PET-OMat-S (machine-learned potential) run on Al2Pt5Sc (I4/mmm, tetragonal) finished: second-order elastic constant C44 = 98.35 GPa, Poisson's ratio (Hill) = 0.308, polycrystalline longitudinal sound velocity = 4.529 km s⁻¹, shear sound speed (polycrystalline) = 2.386 km s⁻¹, Debye temperature from elastic constants = 319.5 K
GGA-PBEsol run on RuPdP (F-43m) finished: second-order elastic constant C44 = 58.91 GPa, Poisson's ratio (Hill) = 0.328, polycrystalline longitudinal sound velocity = 6.199 km s⁻¹, shear sound speed (polycrystalline) = 3.136 km s⁻¹, Debye temperature from elastic constants = 433.2 K
GGA-PBEsol run on Cd5SSeTe3 (R3m, rhombohedral) finished: second-order elastic constant C44 = 12.44 GPa, Poisson's ratio (Hill) = 0.355, polycrystalline longitudinal sound velocity = 3.386 km s⁻¹, shear sound speed (polycrystalline) = 1.606 km s⁻¹, Debye temperature from elastic constants = 171.4 K
GFN1-xTB (tight binding) run on AlGa3In2P6 (P-4m2, tetragonal) finished: second-order elastic constant C44 = 44.30 GPa, Poisson's ratio (Hill) = 0.295, hardness (Vickers, empirical estimate) = 5.183 GPa, polycrystalline longitudinal sound velocity = 5.522 km s⁻¹, shear sound speed (polycrystalline) = 2.978 km s⁻¹, Debye temperature from elastic constants = 346.5 K
MACE-MPA-0 (machine-learned potential) run on RuYLa2Ca (P4/mmm, tetragonal) finished: second-order elastic constant C44 = 15.16 GPa, Poisson's ratio (Hill) = 0.317, polycrystalline longitudinal sound velocity = 3.865 km s⁻¹, shear sound speed (polycrystalline) = 2.000 km s⁻¹, Debye temperature from elastic constants = 203.8 K
PET-OMAD-S (machine-learned potential) run on Ge3Si6C (R3m, rhombohedral) finished: second-order elastic constant C44 = 44.66 GPa, Poisson's ratio (Hill) = 0.271, hardness (Vickers, empirical estimate) = 7.351 GPa, polycrystalline longitudinal sound velocity = 6.607 km s⁻¹, shear sound speed (polycrystalline) = 3.704 km s⁻¹, Debye temperature from elastic constants = 462.8 K
GGA-PBEsol run on HfRhNiSn (F-43m) finished: second-order elastic constant C44 = 67.86 GPa, polarization-averaged intraband plasma energy = 3.664 eV, product of resistivity and electron mean free path, averaged over directions = 13.37 10⁻¹⁶ Ω m², Poisson's ratio (Hill) = 0.410
GGA-PBEsol run on GaLiSe2 (P3m1, trigonal) finished: second-order elastic constant C44 = 8.81 GPa, Poisson's ratio (Hill) = 0.331, polycrystalline longitudinal sound velocity = 3.528 km s⁻¹, shear sound speed (polycrystalline) = 1.772 km s⁻¹, Debye temperature from elastic constants = 208.3 K
PET-MAD-S 1.6 (machine-learned potential) run on SrSnF6 (R-3) finished: second-order elastic constant C44 = 18.55 GPa, Poisson's ratio (Hill) = 0.287, polycrystalline longitudinal sound velocity = 4.074 km s⁻¹, shear sound speed (polycrystalline) = 2.226 km s⁻¹, Debye temperature from elastic constants = 313.1 K
PET-OMat-S (machine-learned potential) run on Al5P3As2 (R3m) finished: second-order elastic constant C44 = 38.43 GPa, Poisson's ratio (Hill) = 0.258, hardness (Vickers, empirical estimate) = 6.584 GPa, polycrystalline longitudinal sound velocity = 6.828 km s⁻¹, shear sound speed (polycrystalline) = 3.902 km s⁻¹, Debye temperature from elastic constants = 461.4 K
GFN1-xTB (tight binding) run on HgPb4Se3Te2 (R3m, rhombohedral) finished: second-order elastic constant C44 = 80.39 GPa, Poisson's ratio (Hill) = 0.303, polycrystalline longitudinal sound velocity = 3.892 km s⁻¹, shear sound speed (polycrystalline) = 2.068 km s⁻¹, Debye temperature from elastic constants = 229.4 K
SevenNet-0 (machine-learned potential) run on NiIr2W (I4/mmm, tetragonal) finished: second-order elastic constant C44 = 125.8 GPa, Poisson's ratio (Hill) = 0.380, polycrystalline longitudinal sound velocity = 4.554 km s⁻¹, shear sound speed (polycrystalline) = 2.005 km s⁻¹, Debye temperature from elastic constants = 279.7 K